Calculated properties

compound	case	functional	remark	standard electrode potential vs SHE [V]
aqueous half-reaction [WOF(OH)3]⁻ + H2O + e⁻ ⇌ [WF(OH)5]²⁻	-	ωB97M-V/SMD//B3LYP-D4 with 12 explicit outer waters	the method's mean absolute error on like measurements is 0.19 V	-1.28
reduction half-reaction of [Cu(C6H8N3O2)(H2O)4]⁺ in aqueous solution, [Cu(C6H8N3O2)(H2O)4]⁺ + e⁻ → [Cu(C6H8N3O2)(H2O)] + 3 H2O	ligand, in any protonation state: L-histidinate	PBE0-D3(BJ)/SMD//B3LYP-D4 with 12 explicit outer waters	the method's mean absolute error on like measurements is 0.19 V	0.02
the aqueous half-reaction [SbF4(OH)2]⁻ + 2 H⁺ + 2 e⁻ ⇌ [SbF4(H2O)]⁻ + H2O	-	PBE0-D3(BJ)/SMD//B3LYP-D4 with 12 explicit outer waters	the method's mean absolute error on like measurements is 0.19 V	0.62
the aqueous half-reaction [Cu(C3H4N2)3(H2O)2]²⁺ + e⁻ ⇌ [Cu(C3H4N2)3]⁺ + 2 H2O	ligand, in any protonation state: imidazole	LC-ωPBE-D3(BJ)/SMD//B3LYP-D4 with no outer waters and a literature proton hydration energy	the same calculation in ωB97M-V/SMD missed its lab check; the method's mean absolute error on like measurements is 0.44 V	0.50
aqueous half-reaction [Cu(NH3)3(H2O)3]³⁺ + e⁻ ⇌ [Cu(NH3)3(H2O)2]²⁺ + H2O	-	LC-ωPBE-D3(BJ)/SMD//B3LYP-D4 with no outer waters and a literature proton hydration energy	the same calculation in ωB97M-V/SMD missed its lab check; the method's mean absolute error on like measurements is 0.44 V	2.80
redox couple [WOF3(OH)(H2O)] + H⁺ + e⁻ ⇌ [WOF3(H2O)2] (aq)	-	ωB97M-V/SMD//B3LYP-D4 with no outer waters	this method missed its lab check; the method's mean absolute error on like measurements is 0.49 V	-0.24
the aqueous half-reaction [TiF2(OH)2(H2O)2] + e⁻ ⇌ [TiF2(OH)2(H2O)2]⁻	-	r2SCAN-D4/SMD//B3LYP-D4 with 12 explicit outer waters	the method's mean absolute error on like measurements is 0.30 V	-1.05
2-electron reduction of aqueous [TeO2F(OH)3]²⁻, with uptake of 2 H⁺, to [TeO2F(OH)]²⁻ and 2 H2O	-	ωB97M-V/SMD//B3LYP-D4 with no outer waters	this method missed its lab check; the method's mean absolute error on like measurements is 0.49 V	0.99
the aqueous half-reaction [Cu(C2H4NO2)(H2O)3]⁺ + e⁻ ⇌ [Cu(C2H4NO2)(H2O)] + 2 H2O	ligand, in any protonation state: acetohydroxamate	PBE0-D3(BJ)/SMD//B3LYP-D4 with 12 explicit outer waters	the method's mean absolute error on like measurements is 0.19 V	0.15
single-electron reduction of neutral [Cu(C7H4O3)(H2O)4] to [Cu(C7H5O3)(OH)]⁻ with dissociation of 3 H2O (aq)	ligand, in any protonation state: salicylate	r2SCAN-D4/SMD//B3LYP-D4 with no outer waters and a literature proton hydration energy	the same calculation in ωB97M-V/SMD missed its lab check; the method's mean absolute error on like measurements is 0.26 V	-0.05
the aqueous half-reaction [WCl5(H2O)] + e⁻ ⇌ [WCl5(H2O)]⁻	-	ωB97M-V/SMD//B3LYP-D4 with no outer waters and a literature proton hydration energy	this method missed its lab check; the method's mean absolute error on like measurements is 0.49 V; a species may have a lower form	1.18
[WOCl(OH)3(H2O)]⁻ + e⁻ ⇌ [WCl(OH)5]²⁻ (aq)	-	r2SCAN-D4/SMD//B3LYP-D4 with no outer waters and a literature proton hydration energy	the same calculation in ωB97M-V/SMD missed its lab check; the method's mean absolute error on like measurements is 0.26 V	-1.79